DFT results

Bi₄Y₃InO₁₂ (No. 1) by MACE-MPA-0 (machine-learned potential) => shear modulus (Hill average) 40.35 GPa, Young's modulus (Hill average) 103.6 GPa, highest zone-centre vibration of the computed cell 541.8 cm⁻¹, energy of mixing from BiInO3 and BiYO3 in the Pna21 structure 3.161 meV/atom, Poisson's ratio (Hill average) 0.283, longitudinal speed of sound in a polycrystal 4.218 km/s